{"formula": "tetragonal HfMg2O6Zr", "sg": "P4/mmm, no. 123", "xc": "DFT-PBE", "shear modulus (Hill average) [GPa]": 72.75, "Young's modulus (Hill average) [GPa]": 190.0, "elastic constant C11 [GPa]": 255.6, "elastic constant C12 [GPa]": 160.4, "elastic constant C13 [GPa]": 74.21}
{"formula": "trigonal As2CaMg2", "sg": "P-3m1, no. 164", "case": "+1.6% biaxial strain in the (0001) plane, other dimensions held", "xc": "PBE+D4", "remark": "doubtful: the cell isn't fully relaxed", "energy relative to the unstrained cell [meV/atom]": 3.740, "mean in-plane stress, positive in tension [GPa]": 2.213}
{"formula": "Mo3S4Se2", "case": "two-dimensional structure", "xc": "DFT-PBEsol", "ionization potential [eV]": 5.7}
{"formula": "trigonal GaSi2", "sg": "P-3m1, no. 164", "case": "on the lattice of GaAl2", "xc": "DFT-r2SCAN", "density of states within about 0.2 eV of the Fermi level [states/eV per atom]": 0.397}